amorphous In-Ga-Zn-O (In:Ga:Zn = 3:2:1), O atom (bonded to 2 In and 1 Ga; 3.00 Å from the defect) at an O vacancy (charge +2; the missing O was bonded to 3 In and 1 Ga; nearest metals In at 2.3 Å, In at 2.4 Å, Ga at 2.4 Å, In at 2.5 Å and Ga at 3.7 Å) by r2SCAN (remark: not checked against measurements; a learned potential made the glass; without the cell's charged background, about 0.2 eV higher per unit of positive charge; with the core hole its sign may differ) → ΔE_B(O 1s, initial state) with respect to the pristine-film O average -0.17 eV, initial-state oxygen 1s core-electron binding energy minus that of the same atom without the defect 0.14 eV